DFT results

crystal & space group & system & functional & remark & result \\
\hline
PdNi2Au2In & P3m1 & - & r2SCAN meta-GGA & doubtful: this method may have relaxed the cell to another structure than the given one & DOS within ~0.2 eV of E$_F$ 0.672 states/eV per atom \\
Zr3AlN & Cmcm & +2% uniaxial strain along [010] & r2SCAN meta-GGA & - & DOS within ~0.2 eV of E$_F$ 0.538 states/eV per atom; strain energy per atom 3.706 meV per atom; σ (uniaxial, tension positive) 3.274 GPa \\
monoclinic CaORu$_2$S$_5$ & Cm & +2% uniaxial strain along [100] & M11-L & - & DOS within ~0.2 eV of E$_F$ 0.392 states/eV per atom \\
Zr3NiGe2Si2 & Pmm2 & at 5 GPa & BEEF-vdW & - & DOS within ~0.2 eV of E$_F$ 0.396 states/eV per atom \\
tetragonal Al$_3$Pt$_4$Ti & P4/mmm & on the lattice of TiRu4Al3 & r2SCAN meta-GGA & - & DOS within ~0.2 eV of E$_F$ 0.589 states/eV per atom \\
monoclinic La$_3$Ru$_2$Sn$_3$ & C2/m & - & DFT-LDA & - & DOS within ~0.2 eV of E$_F$ 0.601 states/eV per atom \\
tetragonal CrFe$_3$Hf$_4$ & P4/mmm & - & DFT (PBEsol) & - & DOS within ~0.2 eV of E$_F$ 0.644 states/eV per atom; spin polarization around the Fermi energy -43.91 %; largest atomic spin magnetic moment 1.334 μB \\
Nb2Mo5 & I4/mmm & -1.6% uniaxial strain along [110] & DFT (PBEsol) & - & DOS within ~0.2 eV of E$_F$ 0.533 states/eV per atom; strain energy per atom 3.301 meV per atom; σ (uniaxial, tension positive) -4.189 GPa \\
epsilon-NbN & P63/mmc & - & r²SCAN-L & - & DOS within ~0.2 eV of E$_F$ 0.612 states/eV per atom \\
tetragonal Pt$_2$ScZn & P4/mmm & - & HSE06 hybrid DFT & - & DOS within ~0.2 eV of E$_F$ 0.194 states/eV per atom \\
monoclinic Ga$_4$InN$_2$P$_2$Sb & Cm & at 7.5 GPa & BLYP & - & DOS within ~0.2 eV of E$_F$ 0.106 states/eV per atom \\
Cu3Au-type Cu$_3$Pt & - & -1% biaxial strain in the (110) plane & DFT (PBEsol) & - & DOS within ~0.2 eV of E$_F$ 0.483 states/eV per atom; strain energy per atom 2.261 meV per atom; average in-plane stress (σ$_{xx}$ + σ$_{yy}$)/2 (tensile > 0) -3.054 GPa \\